Computed values

[PBE+D3(BJ)] 3R-MoSSe (space group R3m, No. 160), free-standing 2D crystal, 1 monolayer (remark: doubtful): electron affinity = 3.56 eV
[DFT-PBE] MgZnO2 (space group P3m1), (11-20) surface, 4.9 Å film: electron affinity = 3.56 eV
[DFT-PBE] Pb2Si3C5 (space group C2), (100) surface, 15.0 Å film: electron affinity = 3.09 eV
[DFT-r2SCAN] ordered W0.5Mo0.5S2, neutral W on the Mo site (W_Mo) in a sheet, supercell of 36 atoms: electron affinity = 4.25 eV